When the aqueous cleavage of the Sn-O bond of Sn(OH)3-OGa(OH)2(H2O) (a cluster model of an oxide of In, Ga, Zn or Sn, such as IGZO or ITO) by water (3 further explicit waters, in pure water, hydrolysis) is calculated with ωB97M-V/C-PCM//B3LYP-D4 (remark: this method missed its lab check; includes the metal's uptake of water; the metal may hold too few waters; forms with a further bridge, which can be much lower, were left out), the reactant-complex free energy at 25 °C, referenced to the free reactants is -79.7 kJ/mol and the relative Gibbs energy of the post-reaction complex (25 °C, separated reactants as zero) is -54.6 kJ/mol.
We ran r2SCAN+rVV10//rev-vdW-DF2 on an atomic H adsorbate on the Si termination of NiSi₂(111) after preadsorption of I to an areal density of 6.1 atoms/nm² (lateral cell area: 1.15 nm²) (remark: the same calculation in rev-vdW-DF2 missed its lab check on clean surfaces) and found that its formation energy referenced to gas-phase H₂ is -0.41 eV and its adsorption energy difference from the bare surface (positive if weaker) is 0.01 eV.
When CH₃OH(ads) → CH₃O(ads) + H(ads) on Ru(0001) at a CH₂CHCHCH₂ precoverage of 2.0 nm⁻² (lateral cell area: 1.02 nm²) is calculated with harmonic transition-state theory on RPBE//rev-vdW-DF2 (remark: any barrier to entering the layer is left out), the log10(sr) at 300 °C, with sr the reactive sticking coefficient without blocking by the layer is -9.7.
We ran LAK ΔSCF on r2SCAN geometries on an In atom (neighbours O at 2.07, 2.09, 2.15, 2.20 and 2.21 Å; nearest metal In at 3.28 Å) in amorphous InGaO_x (In/Ga = 3/1) (no defects, quench #5) (remark: not checked against measurements; a learned potential made the glass) and found that its ΔEB(In 3d) with respect to the pristine-film In average is 0.27 eV.
We ran r2SCAN+rVV10 on a rearranged, initially bare monoclinic ZrO₂(001) surface at an adsorbed HBr coverage of 0.9 nm⁻² (A = 1.07 nm² per surface cell) and found that its initial mean Bader charge of surface O later bonded to 1 added H is -1.27 e, its mean Bader charge of surface O bonded to 1 added H, after modification is -1.29 e, its avg. O-Zr back bond length, surface before modification, intact bonds, surface O with 1 added H is 1.993 Å and its dbb(O–Zr), mean over intact back bonds, after modification, surface O bonded to 1 added H is 2.193 Å.
We ran HSE06 on r2SCAN geometries on a Zn atom (bonded to 3 O and 1 H; to 4 O without the defect; 1.68 Å from the defect) at interstitial H (charge -1; as H on metal; nearest metals Zn at 1.6 Å, Zn at 1.7 Å, Ga at 2.5 Å, Zn at 2.9 Å and Zn at 2.9 Å) in amorphous GaZnO_x (Ga/Zn = 1/2) (remark: such values missed their lab check; a learned potential made the glass; usually not the lowest form at this charge; includes a lasting rearrangement of the glass) and found that its ⁶⁷Zn quadrupolar coupling constant C_Q is 19.6 MHz.
We ran hybrid DFT (HSE06) on a defect pair of hafnium on the aluminum site and a hydrogen interstitial (Hf_{Al}–Hᵢ) in θ-aluminum(III) oxide (lowest-energy configuration for each charge state) (remark: the pair may not be bound; not checked against measurements) and found that its defect level E(+2/0) − Ev, hydrostatic strain with ΔV/V₀ = -1.5% is 3.427 eV, its defect level E(+2/0) − Ev, hydrostatic strain with ΔV/V₀ = +1.5% is 3.440 eV, its Fermi level above EV at which the stable charge state changes between +2 and 0, with -2% biaxial strain in the (001) plane is 3.486 eV, its Fermi level above EV at which the stable charge state changes between +2 and 0, with +2% biaxial strain in the (001) plane is 3.407 eV, its defect level E(+2/0) − Ev, uniaxially stressed along [100] to -1% strain is 3.449 eV and its defect level E(+2/0) − Ev, uniaxially stressed along [100] to +1% strain is 3.420 eV.
When a defect pair of hafnium on the aluminum site and titanium on the aluminum site (HfAl–TiAl) in wurtzite aluminium nitride (charge 0, spin 1, about C1 symmetry, nucleus: N with 3 Al at 1.88 to 1.90 Å and 1 Hf at 2.09 Å, 4.8 Å from the atom with the most spin) is calculated with DD-PBE0 on HSE06 geometries, the ¹⁴N isotropic hyperfine coupling constant is 3.07 MHz, the dipolar hyperfine coupling T of ¹⁴N (A∥ = A_iso + 2T) is 0.60 MHz, the ¹⁴N NQCC is -0.83 MHz and the atomic spin population (Voronoi partitioning) is 0.027 electrons.
When the etch step (*O)3Si(OH) + HF(g) + H2O(g) → (*O)2SiF(OH) + *OH + H2O(g) (HF breaking the Si-O back bond, with H2O as the proton's relay) on a-SiO₂ with 2.1 OSiMe3/nm² and 2.1 OH/nm² (Si site with initial Si-O bond lengths of 1.60, 1.61, 1.62 and 1.65 Å, cleavage of the 1.61 Å bond, 1.45 nm² surface cell) is calculated with rev-vdW-DF2//r2SCAN+rVV10 (remark: r2SCAN+rVV10 missed its lab check on barriers; a better way to the gas may need less; a higher saddle may lie on the way; a lower path may exist; one patch of a glass that a learned potential made; one site of one small amorphous model), the overall energy barrier (largest increase from any state to a subsequent one, including desorption) is 1.93 eV.
We ran LAK on r2SCAN geometries on an In atom (bonded to 5 O; 3.31 Å from the defect) at an O vacancy holding two H (charge 0; as two H on metals; the missing O was bonded to 1 In and 2 Zn; nearest metals Zn at 1.9 Å, In at 2.1 Å, Zn at 2.1 Å, Zn at 2.8 Å and Zn at 3.0 Å) in amorphous In-Ga-Zn oxide (In:Ga:Zn = 5:1:6) (remark: such values missed their lab check, which had only other elements; a learned potential made the glass; includes a lasting rearrangement of the glass) and found that its ¹¹⁵In NMR quadrupolar coupling parameter C_Q is 101 MHz.
We ran r2SCAN on HSE06 geometries on Mg on Si's site next to vanadium (V, which isn't a vacancy) on Si's site in 4H-SiC (space group P63mc) (4H polytype, charge -2, spin 1/2, on the quasi-cubic site of Si and the quasi-cubic site of Si, about C1 symmetry, nucleus: C with 2 Si at 1.81 to 1.82 Å, 1 V at 1.85 Å and 1 Mg at 2.11 Å, 1.85 Å from the atom with the most spin) (remark: in a test radical the isotropic part was over 25% off the all-electron value) and found that its ¹³C Fermi contact term a is -25.8 MHz and its dipolar ¹³C hyperfine coupling constant T (A∥ = a_iso + 2T) is -5.18 MHz.
We ran optB88-vdW//rev-vdW-DF2 on the reaction Mo(C6H6)2* + O* → Mo(cyclo[CCHCHCHCHCH])(C6H6)* + OH* on Mo(321) precovered with 10.8 O per nm² (lateral cell area: 1.67 nm²) (remark: the same calculation in rev-vdW-DF2 missed its lab check on clean surfaces' barriers; the barrier may be too high, as the path starts above the reactants' lowest state; it binds differently on the clean surface; the clean surface's cell may differ in width) and found that its transition-state energy relative to that on the clean surface, both referenced to the gas phase is 4.81 eV.
We ran ωB97M-V//ωB97X-D3(BJ) on the gas-phase protolysis Ti(N(CH3)2)4 + CH3CH(CH3)OH → Ti(CH3CH(CH3)O)(N(CH3)2)3 + HN(CH3)2 (remark: this method missed its lab check on activation energies) and found that its ΔH‡(298 K) relative to separated reactants on the singlet surface is -12.9 kJ/mol.
When the reaction Ni(Cp)* → Ni(cyclo[CCHCHCHCH])* + H* on Ni-terminated δ-Ni2Si(100) (axes b < a < c) is calculated with harmonic transition-state theory on optB88-vdW//rev-vdW-DF2 (remark: the same calculation in rev-vdW-DF2 missed its lab check on barriers; an adsorbate's ring lies on the surface, and has nearly left its metal), the log10 of the backward rate constant in site⁻¹ s⁻¹ at 300 °C and unit coverages is 10.9.
We ran DFT (PBEsol) on the band of the scissor of CH2 bonded to C and N (mixed with the antisymmetric deformation of CH3 bonded to C; 2 modes per cell) at the reacting site after the step N-H* + Hf(NEtMe)4 → N-Hf(NEtMe)3* + HNEtMe on Si(100)-(2×1) with coadsorbed NH₂ and H (one pair per dimer, all NH₂ along one edge of the dimer row) (A_cell = 1.2 nm²) (remark: not checked against measurements; the product may have lower forms; rough, from few k-points) and found that its sum of the two in-plane components of the infrared intensity per cell is 1.5 km/mol.
We ran LAK on r2SCAN geometries on a Ga atom (bonded to 4 O; 3.06 Å from the defect) at interstitial H (charge +1; as a hydroxyl; nearest metals Ga at 2.4 Å, Ga at 2.5 Å, Ga at 2.9 Å, In at 3.0 Å and Ga at 3.1 Å) in amorphous InGaO_x (In/Ga = 1/5) (remark: such values missed their lab check; a learned potential made the glass; includes a lasting rearrangement of the glass) and found that its ⁷¹Ga quadrupole coupling constant (C_Q) is -19.9 MHz.